- GeS (P3m1, No. 156): r²SCAN+rVV10 unit-cell parameter a 3.465 angstrom, unit cell dimension c 4.531 angstrom, mass per unit volume 3.689 g/cm3, nearest-neighbor distance averaged over all atoms 2.413 angstrom, mean S–neighbor distance (3 nearest neighbors) 2.413 angstrom; vs experimental value: GeS (amorphous): density 3.31 g/cm³ (freshly precipitated powder)
- alpha-Ga2O3 (R-3c, No. 167), Pt_{Ga} center, on 1 of 16 sublattice sites: r2SCAN unit-cell parameter a 5.013 angstrom, unit cell dimension c 13.51 angstrom, mean distance between the dopant and its 6 nearest neighbours 2.109 angstrom, ΔV/V (per-atom volumes) 1.645 %
- bromellite (BeO), Cd_{Be} center, on 1 of 18 sublattice sites: HSE06 unit-cell parameter a 2.744 angstrom, unit cell dimension c 4.457 angstrom, mean distance between the dopant and its 4 nearest neighbours 2.047 angstrom, ΔV/V (per-atom volumes) 6.455 %
- TiTaNbRu3 (P4mm, No. 99), Zr_{Ta} center, on 1 of 4 sublattice sites: r2SCAN unit-cell parameter a 3.093 angstrom, unit cell dimension c 9.682 angstrom, mean distance between the dopant and its 8 nearest neighbours 2.725 angstrom, ΔV/V (per-atom volumes) 0.522 %
- ZrTi2TaGe2 (P4mm, No. 99): r2SCAN unit-cell parameter a 3.721 angstrom, unit cell dimension c 7.391 angstrom, mass per unit volume 8.326 g/cm3, nearest-neighbor distance averaged over all atoms 2.681 angstrom, mean Ta–neighbor distance (5 nearest neighbors) 2.749 angstrom
- Ca2AgIn5 (I4/mmm, No. 139): r2SCAN unit-cell parameter a 6.509 angstrom, unit cell dimension c 9.326 angstrom
- Fe5Co7Pt2 (C2/m, No. 12): r2SCAN unit-cell parameter a 12.23 angstrom, b-axis lattice constant 4.071 angstrom, unit cell dimension c 8.663 angstrom
- W2RhCo (I4/mmm, No. 139), Ru_{Co} center, on 1 of 8 sublattice sites: r2SCAN unit-cell parameter a 3.811 angstrom, unit cell dimension c 7.661 angstrom, mean distance between the dopant and its 12 nearest neighbours 2.724 angstrom, ΔV/V (per-atom volumes) 0.853 %
- AgNi2AsO6 (R3, No. 146), Pb_{Ag} center, on 1 of 4 sublattice sites: r2SCAN unit-cell parameter a 5.049 angstrom, mean distance between the dopant and its 6 nearest neighbours 2.218 angstrom, ΔV/V (per-atom volumes) 1.508 %
- ordered Ga0.875Al0.125Sb (R3m, No. 160): r2SCAN unit-cell parameter a 4.343 angstrom, unit cell dimension c 84.96 angstrom
- Al2BPAs2 (P3m1, No. 156), Zn_{Al} center (next to 3 As and 1 P), on 1 of 8 sublattice sites: r2SCAN unit-cell parameter a 3.718 angstrom, unit cell dimension c 9.486 angstrom, mean distance between the dopant and its 4 nearest neighbours 2.367 angstrom, ΔV/V (per-atom volumes) -1.120 %
- SrSnF6 (P312), Ta substituting for Sn, 1 in 6: HSE06 unit-cell parameter a 5.587 angstrom, unit cell dimension c 5.262 angstrom, mean distance between the dopant and its 6 nearest neighbours 1.984 angstrom, ΔV/V (per-atom volumes) 0.481 %
- Hf2ZrTiN4 (C2/m, No. 12): r2SCAN unit-cell parameter a 10.49 angstrom, b-axis lattice constant 3.170 angstrom, unit cell dimension c 5.491 angstrom, mass per unit volume 10.20 g/cm3, nearest-neighbor distance averaged over all atoms 2.204 angstrom, conventional unit cell angle β 99.96 °
- IrSF (R3m, No. 160): r²SCAN+D3(BJ) unit-cell parameter a 3.342 angstrom, unit cell dimension c 14.71 angstrom
- Ca4PdN2 (Cmcm, No. 63), As_{N} center, x_As = 25%: r2SCAN unit-cell parameter a 3.702 angstrom, b-axis lattice constant 12.35 angstrom, unit cell dimension c 13.10 angstrom, mean distance between the dopant and its 6 nearest neighbours 2.928 angstrom, ΔV/V (per-atom volumes) 9.551 %
- HfNb2Al2 (P4/mbm), Ge substituting for Al, 1 in 12: r2SCAN unit-cell parameter a 7.176 angstrom, unit cell dimension c 3.450 angstrom, mean distance between the dopant and its 9 nearest neighbours 2.712 angstrom, ΔV/V (per-atom volumes) -0.396 %